Calculations on Cu_Co (site 4 of 4) in Nb3MoCo8 in #156 (dopant: Cu, 12.5%) with PBEsol+DMFT yield a long-time d-shell moment in the paramagnet (maximum over sites) of 0.477 μB and an instantaneous d-shell moment (maximum over sites) of 1.831 μB.
With r²SCAN, we obtain for BaMg2Ga6 (100) in #71 (t_film = 6.5 Å) a γ_surf of 0.82 J m⁻².